Simulation summary

Crystal	Symmetry	Case	Theory	Result	experimental value
tantalum niobium carbide (TaNbC2)	Fd-3m	-	PBEsol	density 11.27 g/cm³; mean distance to the nearest neighbour 2.217 Å; lattice constant a 8.888 Å	-
ScBN2	Cmm2	-	rev-vdW-DF2	density 2.623 g/cm³; mean distance to the nearest neighbour 1.602 Å; lattice constant a 2.831 Å; lattice constant b 6.786 Å; lattice constant c 5.522 Å; mean distance from the Sc site to its 3 nearest neighbours 1.980 Å	-
rocksalt SnSe	Fm-3m	biaxially strained by -1.2% in the (110) plane	PBE	density 6.000 g/cm³; mean distance to the nearest neighbour 2.992 Å; shortest distance from Sn to its first shell of neighbours 2.992 Å; longest distance from Sn to its first shell of neighbours 3.024 Å; strain normal to the (110) plane 0.871 %	unstrained SnSe (orthorhombic distorted rock salt, Pnma): density = 6.18 g/cm³ (300 K)
indium silver oxide (In3Ag5O4)	Pm	-	PBE	density 7.040 g/cm³; mean distance to the nearest neighbour 2.144 Å; lattice constant a 4.019 Å; lattice constant b 6.634 Å; lattice constant c 8.385 Å; β of the conventional cell 90.18 °	-
intermetallic CuZr	R-3m	-	PBEsol	density 7.393 g/cm³; mean distance to the nearest neighbour 2.806 Å; lattice constant a 3.022 Å; lattice constant c 13.18 Å; shortest distance from Cu to another atom 2.806 Å	CuZr (amorphous, metallic glass): density = 7.33 g/cm³
LiRhZn2	Fm-3m	-	r2SCAN	density 7.556 g/cm³; mean distance to the nearest neighbour 2.580 Å; lattice constant a 5.958 Å; mean distance from the Zn site to its 8 nearest neighbours 2.580 Å	-
LiScHf2O6	Pmm2	-	PBEsol	density 6.198 g/cm³; mean distance to the nearest neighbour 1.996 Å; lattice constant a 3.502 Å; lattice constant b 7.865 Å; lattice constant c 4.911 Å; mean distance from the Sc site to its 8 nearest neighbours 2.308 Å	-
HfSi4CGe4	R3m	-	rev-vdW-DF2	density 5.063 g/cm³; mean distance to the nearest neighbour 2.265 Å; lattice constant a 3.722 Å; lattice constant c 48.67 Å; mean distance from the Hf site to its first shell of neighbours 2.067 Å	-